Computed values

Task: estimate the PBEsol result for Cu3 Rb1 S2 [#12] (in the unit cell of KCu3S2).
Answer: mean distance to the nearest neighbour 2.401 Å and mean distance from the Rb site to its 17 nearest neighbours 3.498 Å

Q: What does r2SCAN give for AlBN2 [P3m1]?
A: The hole mass (harmonic mean over directions) is 0.811 m_e.

Task: estimate the MACE-MPA-0 (machine-learned potential) result for Cd3 Se1 Te2 [#21] ((100) in-plane biaxial strain of -4.5%).
Answer: energy relative to the unstrained cell 25.71 meV/atom and mean in-plane stress, positive in tension -2.897 GPa

Q: What does LDA give for B2 C2 Cd3 Pb3 [#187] (remark: doubtful: it includes the strain energy of another functional's geometry)?
A: The formation energy is 1.24 eV per atom.

Task: estimate the PET-OMat-S (machine-learned potential) result for N5 Nb4 V1 [#187] ((0001) in-plane biaxial strain of -2%).
Answer: energy relative to the unstrained cell 18.86 meV/atom and mean in-plane stress, positive in tension -14.74 GPa

Task: estimate the PBEsol result for Cd3 Pt3 Sn2 [#25].
Answer: density of states within about 0.2 eV of the Fermi level 0.376 states/eV per atom

Q: What does PBEsol give for a freestanding sheet of Se2 Te2 V1 Zr1 (+0.8% in-plane biaxial strain)?
A: The net magnetic moment is 0.23 μB per atom.

Task: estimate the HSE06 result for ordered Al0.5In0.5N [#156].
Answer: calculated band gap 2.07 eV
Measurements on Al0.5In0.5N (alloy, wurtzite, P63mc) find an optical gap of 2.56 eV (film, sputtered on sapphire, degenerate n-type 10^20-10^21 cm-3, Burstein-Moss shifted).

Q: What does SevenNet-0 (machine-learned potential) give for Co2 Cu1 Mo1 [#123] (remark: doubtful: it relaxed to a cell whose proportions differ from the given one's by over 8%)?
A: The shear modulus (Hill average) is 46.09 GPa, the Young's modulus (Hill average) is 129.4 GPa, the elastic constant C11 is 259.2 GPa, the elastic constant C12 is 241.4 GPa, the elastic constant C13 is 178.5 GPa and the elastic constant C33 is 299.9 GPa.

Q: What does PET-OMAD-S (machine-learned potential) give for In1 N4 Sc1 Y2 [#8] (-1.5% strain applied along the [100] axis)?
A: The volume is 13.0 Å³ per atom.

Q: What does PET-OMat-S (machine-learned potential) give for TiTa2NbO8 [Imm2]?
A: The volume is 11.8 Å³ per atom.

Task: estimate the rSCAN result for In1 O3 Sc1 [#161].
Answer: volume 12.2 Å³ per atom